First-principles data

Task: estimate the vdW-DF3-opt2 result for Li5Pt intermetallic (space group P-62m, No. 189).
Answer: bulk modulus 34 GPa

Q: What does r2SCAN give for argutite (germania) (+3% [001]/[100] shear strain)?
A: The energy relative to the unstrained cell is 4.180 meV/atom and the shear stress is 4.756 GPa.

Task: estimate the MACE-MPA-0 (machine-learned potential) result for the magnesium cadmium zinc oxide MgCdZnO3 (space group P3m1, No. 156).
Answer: shear modulus (Hill average) 31.10 GPa, Young's modulus (Hill average) 84.79 GPa, elastic constant C11 153.0 GPa, elastic constant C12 72.84 GPa, elastic constant C13 71.68 GPa and elastic constant C33 196.2 GPa

Q: What does PBEsol give for MoBr3 (space group R-3c) (remark: not the ground state)?
A: The lowest optical phonon at the zone centre (negative if imaginary) is 62.05 cm⁻¹.

Task: estimate the r2SCAN result for ZrNbSn intermetallic (space group I4/mmm, No. 139) (under biaxial strain of +1% in the (110) plane).
Answer: volume 21.6 Å³ per atom

Task: estimate the mBEEF result for TiSnO4 (space group I-4m2) (+4.5% biaxial strain in the (001) plane, other dimensions held).
Answer: calculated band gap 2.57 eV

Task: estimate the LDA result for tantalum phosphide (TaP) (space group I4_1md, No. 109).
Answer: volume 15.2 Å³ per atom

Task: estimate the MACE-MPA-0 (machine-learned potential) result for Ga4Se3S2 (space group C2/m, No. 12).
Answer: lowest optical phonon at the zone centre (negative if imaginary) 37.74 cm⁻¹

Q: What does r2SCAN give for the lanthanum iron germanide La3FeGe (space group P4mm, No. 99)?
A: The density of states within about 0.2 eV of the Fermi level is 0.469 states/eV per atom.

Q: What does GFN1-xTB (tight binding) give for Zr3SSe5 (space group P3m1, No. 156) (under biaxial strain of +1% in the (0001) plane) (remark: doubtful: it relaxed to a cell whose proportions differ from the given one's by over 8%)?
A: The volume is 24.2 Å³ per atom.

Q: What does PBEsol give for SrCaAu2Ga2 intermetallic (space group P-3m1, No. 164) (uniaxial strain ε = -0.75% along [1-100])?
A: The density of states within about 0.2 eV of the Fermi level is 0.544 states/eV per atom, the energy relative to the unstrained cell is 0.528 meV/atom and the uniaxial stress, positive in tension is -0.831 GPa.

Q: What does PET-OMat-S (machine-learned potential) give for Ti6Nb2CN (space group Fm-3m)?
A: The bulk modulus is 158 GPa.

Task: estimate the LDA result for CaGe3S4 (space group Pm) (+2.4% biaxial strain in the (010) plane) (remark: doubtful: the cells may differ in a second way, such as a distortion that only some of them made, so their differences needn't come from the stated change).
Answer: calculated smallest direct gap 0.600 eV

Q: What does r2SCAN+D3(BJ) give for SnH3Cl (space group Cmc2_1, No. 36) (under an applied pressure of 4 GPa)?
A: The volume is 14.4 Å³ per atom.

Task: estimate the r2SCAN+D3(BJ) result for TiGe2O6 (space group P-31m) (on the lattice of ZrGe2O6).
Answer: calculated band gap 2.28 eV

Task: estimate the PBEsol result for the cesium rubidium aluminum sulfide CsRbAl2S4 (space group C2, No. 5).
Answer: mean electronic relative permittivity 3.584 and long-wavelength refractive index (mean over directions) 1.893